- Al1 Hg1 Sb1 Te1 in R3m: r2SCAN+rVV10 crystallographic density D_x 6.26 g/cm3, decomposition energy (negative if stable) 42 meV per atom, cohesive energy (E_coh) 2.66 eV per atom
- MgCdZn2O4 in Pmn21, (100) surface: r2SCAN surface energy σ 1.18 J/m²
- Cu1 Rh2 Ti1 in P4/mmm: r2SCAN root-mean-square Fermi speed ⟨v_F²⟩^(1/2) 2.79 10⁵ m/s, ħω_p,a 4.33 eV, Drude plasma frequency for E ∥ b 4.33 eV, ħω_p,c 3.26 eV
- As1 Nb3 in P4_2/n, (130) surface: r2SCAN surface energy σ 2.01 J/m²
- As1 Sm1 Te1 in Pnma: r2SCAN (remark: no self-trapped carrier was found) hole self-trapping energy 0.00 eV
- O9 Sc4 V2 in P-3c1: r2SCAN+U surface V_O formation energy 5.62 eV
- Au4 Cu15 Ge1 in P4/mmm, (115) surface: r2SCAN surface energy σ 1.26 J/m²
- Cd1 Cu1 Ga1 S3 in Cc: HSE06 calculated VBM–CBM gap 1.66 eV